{"formula": "SnAlMg₂", "sg": "P2₁/m, no. 11", "xc": "r²SCAN", "interband contribution to ε2 at 3 eV": 18, "interband contribution to ε2 at 5 eV": 3.1}
{"formula": "HfSrP₂", "sg": "R3m, no. 160", "xc": "r²SCAN", "interband contribution to ε2 at 3 eV": 6.2, "interband contribution to ε2 at 5 eV": 9.2}
{"formula": "Zn₂Rh₂Ge", "sg": "P4/mbm, no. 127", "xc": "r²SCAN", "interband contribution to ε2 at 3 eV": 14, "interband contribution to ε2 at 5 eV": 9.4}
{"formula": "InMg₃Sr₄", "sg": "P4/mmm, no. 123", "xc": "r²SCAN", "interband contribution to ε2 at 3 eV": 4.9, "interband contribution to ε2 at 5 eV": 1.9}
{"formula": "SrPdSn", "sg": "C2/m", "xc": "r²SCAN", "interband contribution to ε2 at 0.5 eV": 24, "interband contribution to ε2 at 0.75 eV": 28, "interband contribution to ε2 at 1 eV": 30, "interband contribution to ε2 at 1.25 eV": 27, "interband contribution to ε2 at 1.5 eV": 19, "interband contribution to ε2 at 2 eV": 11}
{"formula": "Sn₇Au₅", "sg": "C2/m, no. 12", "xc": "r²SCAN", "interband contribution to ε2 at 0.5 eV": 145, "interband contribution to ε2 at 0.75 eV": 114, "interband contribution to ε2 at 1 eV": 87, "interband contribution to ε2 at 1.25 eV": 61, "interband contribution to ε2 at 1.5 eV": 43, "interband contribution to ε2 at 2 eV": 22}
{"formula": "TiPd2", "sg": "Immm", "xc": "r²SCAN", "interband contribution to ε2 at 0.5 eV": 28, "interband contribution to ε2 at 0.75 eV": 33, "interband contribution to ε2 at 1 eV": 24, "interband contribution to ε2 at 1.25 eV": 14, "interband contribution to ε2 at 1.5 eV": 12, "interband contribution to ε2 at 2 eV": 18}
{"formula": "Cu₂Zr₃", "sg": "P4/mmm, no. 123", "xc": "r²SCAN", "interband contribution to ε2 at 3 eV": 11, "interband contribution to ε2 at 5 eV": 10}
{"formula": "SrMg3Ag2", "sg": "C2/m", "xc": "r²SCAN", "interband contribution to ε2 at 0.5 eV": 140, "interband contribution to ε2 at 0.75 eV": 66, "interband contribution to ε2 at 1 eV": 34, "interband contribution to ε2 at 1.25 eV": 20, "interband contribution to ε2 at 1.5 eV": 14, "interband contribution to ε2 at 2 eV": 6.3}
{"formula": "Al₅Pd₂Sr", "sg": "Immm, no. 71", "xc": "r²SCAN", "interband contribution to ε2 at 3 eV": 12, "interband contribution to ε2 at 5 eV": 5.4}
{"formula": "AlGa₆La₂", "sg": "P3̄m1, no. 164", "xc": "r²SCAN", "interband contribution to ε2 at 3 eV": 19, "interband contribution to ε2 at 5 eV": 6.6}
{"formula": "Ag3Sc2GeSe6", "sg": "C2/m", "xc": "r²SCAN", "interband contribution to ε2 at 3 eV": 10, "interband contribution to ε2 at 5 eV": 9.5}
{"formula": "Ru₂MnSc", "sg": "P4/mmm, no. 123", "xc": "r²SCAN", "interband contribution to ε2 at 0.5 eV": 65, "interband contribution to ε2 at 0.75 eV": 41, "interband contribution to ε2 at 1 eV": 28, "interband contribution to ε2 at 1.25 eV": 26, "interband contribution to ε2 at 1.5 eV": 25, "interband contribution to ε2 at 2 eV": 18}
{"formula": "SrGaN", "sg": "P4/nmm", "xc": "r²SCAN", "interband contribution to ε2 at 0.5 eV": 0.01, "interband contribution to ε2 at 0.75 eV": 0.49, "interband contribution to ε2 at 1 eV": 20, "interband contribution to ε2 at 1.25 eV": 12, "interband contribution to ε2 at 1.5 eV": 5.7, "interband contribution to ε2 at 2 eV": 4.9}
{"formula": "BiLa₄Te₇", "sg": "P4̄m2, no. 115", "xc": "r2SCAN+rVV10", "interband contribution to ε2 at 0.5 eV": 5.4, "interband contribution to ε2 at 0.75 eV": 2.1, "interband contribution to ε2 at 1 eV": 1.9, "interband contribution to ε2 at 1.25 eV": 1.3, "interband contribution to ε2 at 1.5 eV": 1.8, "interband contribution to ε2 at 2 eV": 4.2}
{"formula": "Cu₂Ni₅W", "sg": "I4/mmm, no. 139", "xc": "r²SCAN", "interband contribution to ε2 at 3 eV": 18, "interband contribution to ε2 at 5 eV": 6.8}
{"formula": "AlZn₂Ag₄", "sg": "Cmmm, no. 65", "xc": "r²SCAN", "interband contribution to ε2 at 3 eV": 9.0, "interband contribution to ε2 at 5 eV": 3.5}
{"formula": "Al₂Pt₃Ni₃", "sg": "Pmmm, no. 47", "xc": "r²SCAN", "interband contribution to ε2 at 3 eV": 13, "interband contribution to ε2 at 5 eV": 6.9}
{"formula": "Sr2MgPd3Ga4", "sg": "P-4m2", "xc": "r²SCAN", "interband contribution to ε2 at 0.5 eV": 81, "interband contribution to ε2 at 0.75 eV": 43, "interband contribution to ε2 at 1 eV": 33, "interband contribution to ε2 at 1.25 eV": 21, "interband contribution to ε2 at 1.5 eV": 19, "interband contribution to ε2 at 2 eV": 9.7}
{"formula": "Sn₂Al₃AgSc₃", "sg": "P6̄2m, no. 189", "xc": "r²SCAN", "interband contribution to ε2 at 0.5 eV": 29, "interband contribution to ε2 at 0.75 eV": 23, "interband contribution to ε2 at 1 eV": 32, "interband contribution to ε2 at 1.25 eV": 32, "interband contribution to ε2 at 1.5 eV": 32, "interband contribution to ε2 at 2 eV": 24}
{"formula": "ZnPt₉Mg₂", "sg": "P4/mmm, no. 123", "xc": "r²SCAN", "interband contribution to ε2 at 3 eV": 12, "interband contribution to ε2 at 5 eV": 4.8}
{"formula": "BaMg2Ge2", "sg": "I4/mmm", "xc": "r²SCAN", "interband contribution to ε2 at 0.5 eV": 8.6, "interband contribution to ε2 at 0.75 eV": 11, "interband contribution to ε2 at 1 eV": 10, "interband contribution to ε2 at 1.25 eV": 19, "interband contribution to ε2 at 1.5 eV": 17, "interband contribution to ε2 at 2 eV": 18}
{"formula": "W₄SrO₁₂", "sg": "Im3̄m, no. 229", "xc": "r2SCAN+U", "interband contribution to ε2 at 3 eV": 0.03, "interband contribution to ε2 at 5 eV": 6.1}
{"formula": "Pd₂TaMg", "sg": "P4/mmm, no. 123", "xc": "r²SCAN", "interband contribution to ε2 at 0.5 eV": 36, "interband contribution to ε2 at 0.75 eV": 39, "interband contribution to ε2 at 1 eV": 40, "interband contribution to ε2 at 1.25 eV": 35, "interband contribution to ε2 at 1.5 eV": 25, "interband contribution to ε2 at 2 eV": 16}